{"compound": "W (wolfram)", "space_group": "No. 229", "system": "Ag substituting for W at a ⟨100⟩ edge dislocation, Burgers vector ⟨100⟩, line along ⟨011⟩, glide plane (011), one defect per 8.9 Å of line", "method": "DFT-PBEsol", "distance between Ag and its closest neighboring atom at the core [Å]": 2.64, "Löwdin charge on Ag at the dislocation core [e]": 0.52, "lowest-energy site to core center distance [Å]": 1.5, "percentage excess in Voronoi volume at its preferred site in the pristine core [%]": 24.5}